DFT results

Zr6RhZn in R-3
functional: r²SCAN
states at the Fermi level: 1.09 per eV per atom

Fr2LiGdAt6 in Fm-3m
functional: HSE06
theoretical least direct gap: 3.36 eV
theoretical band gap with spin-orbit coupling: 2.74 eV